1. SrRu2GeAs (I4mm), Fe_Ru defect, on 1 of 10 sublattice sites: DFT (r2SCAN) density of states within about 0.4 eV of the Fermi level 0.508 states/eV per atom